[DFT (r2SCAN)] tetragonal SrNi4Cu8 (space group I4/mmm, no. 139), copper-site cobalt (9-fold site), doped with 12.5% cobalt: a = 8.421 angstrom, c-axis length = 4.727 angstrom, mean dopant–neighbour distance over the 9 closest atoms = 2.529 angstrom, relative change in volume per atom = -0.071 %